Computed values

harmonic transition-state theory on RPBE//rev-vdW-DF2 predicts that cleavage of chlorine from surface-bound AlClF2, with AlF2 and Cl both staying adsorbed, on NiAl(100) terminated by aluminum has a 200 °C forward rate constant, log10(k/s⁻¹) of 10.2, a 300 °C forward rate constant, log10(k/s⁻¹) of 10.7, a 400 °C forward rate constant, log10(k/s⁻¹) of 11.1, a log10 of the site-normalized backward rate constant in s⁻¹ at unit coverages, 300 °C of 10.1 and a log10 of the fraction of gas-phase collisions with the surface that lead to reaction at 300 °C of 0.0.
harmonic transition-state theory on rev-vdW-DF2 gives CH3C(O)2CHC(O)O(a) → CH3C(O)2CHCO(a) + O(a) on the Rh(100) facet (remark: this method missed its lab check on barriers) a 200 °C forward rate constant, log10(k/s⁻¹) of 2.9, a 300 °C forward rate constant, log10(k/s⁻¹) of 4.7, a 400 °C forward rate constant, log10(k/s⁻¹) of 6.1 and a log10 of the site-normalized backward rate constant in s⁻¹ at unit coverages, 300 °C of 2.4.
harmonic transition-state theory on optB88-vdW//rev-vdW-DF2 gives the reaction CH3* → CH2* + H* on Si-terminated CoSi2(111) precovered with 5.4 CH3 per nm² (surface cell area 1.12 nm²) (remark: the same calculation in rev-vdW-DF2 missed its lab check on clean surfaces' barriers; the surface itself rearranges; the layer rearranges into a lower form than its reference; counts from the reactant's rearranged layer) a 200 °C forward rate constant, log10(k/s⁻¹) of 2.5, a 300 °C forward rate constant, log10(k/s⁻¹) of 4.3 and a 400 °C forward rate constant, log10(k/s⁻¹) of 5.6.
harmonic transition-state theory on optB88-vdW//rev-vdW-DF2 gives CH2CO* → CH2C* + O* on the Ni/Si-terminated NiSi(010) surface (lattice parameters b < a < c) (remark: the same calculation in rev-vdW-DF2 missed its lab check on barriers) a 200 °C forward rate constant, log10(k/s⁻¹) of -1.8, a 300 °C forward rate constant, log10(k/s⁻¹) of 0.8, a 400 °C forward rate constant, log10(k/s⁻¹) of 2.7, a log10 of the site-normalized backward rate constant in s⁻¹ at unit coverages, 300 °C of -7.6 and a log10 of the fraction of gas-phase collisions with the surface that lead to reaction at 300 °C of 0.0.
harmonic transition-state theory on optB88-vdW//rev-vdW-DF2 predicts that the reaction Ru(chd)(CO)3* → Ru(cyclo[CH2CHCHCHCHCH])(CO)3* + H* on Ru(10-15) precovered with 11.8 H per nm² (1.69 nm² cell, chd: 1,3-cyclohexadiene) (remark: the same calculation in rev-vdW-DF2 missed its lab check on clean surfaces' barriers; an adsorbed state may be short-lived; may be too fast, as any rise to the separated fragments isn't counted) has a 200 °C forward rate constant, log10(k/s⁻¹) of 8.7, a 300 °C forward rate constant, log10(k/s⁻¹) of 9.6 and a 400 °C forward rate constant, log10(k/s⁻¹) of 10.3.
harmonic transition-state theory on rev-vdW-DF2 gives adsorbed AlH2Cl → adsorbed AlH2 + adsorbed Cl on η2-CuAl(001) with Al/Cu termination, lattice axes labelled so that b < c < a (remark: this method missed its lab check on barriers) a 200 °C forward rate constant, log10(k/s⁻¹) of 9.7, a 300 °C forward rate constant, log10(k/s⁻¹) of 10.1, a 400 °C forward rate constant, log10(k/s⁻¹) of 10.4, a log10 of the site-normalized backward rate constant in s⁻¹ at unit coverages, 300 °C of 10.0 and a log10 of the fraction of gas-phase collisions with the surface that lead to reaction at 300 °C of 0.0.
harmonic transition-state theory on r2SCAN+rVV10//rev-vdW-DF2 predicts that the reaction Hf(cyclo[C(CH2)CHCHCHCH])(MeCp)* → Hf(MeCp)* + cyclo[C(CH2)CHCHCHCH]* on Si-terminated HfSi(210) (axes b < c < a) (remark: the same calculation in rev-vdW-DF2 missed its lab check on barriers; an adsorbate's ring lies on the surface, and has nearly left its metal) has a 200 °C forward rate constant, log10(k/s⁻¹) of 3.2, a 300 °C forward rate constant, log10(k/s⁻¹) of 5.1 and a 400 °C forward rate constant, log10(k/s⁻¹) of 6.3.
harmonic transition-state theory on RPBE//rev-vdW-DF2 gives the reaction (MeCp)* → cyclo[C(CH2)CHCHCHCH]* + H* on Si-terminated ZrSi2(021) (axes c < a < b) a 200 °C forward rate constant, log10(k/s⁻¹) of -0.3, a 300 °C forward rate constant, log10(k/s⁻¹) of 1.9, a 400 °C forward rate constant, log10(k/s⁻¹) of 3.4 and a log10 of the site-normalized backward rate constant in s⁻¹ at unit coverages, 300 °C of -1.1.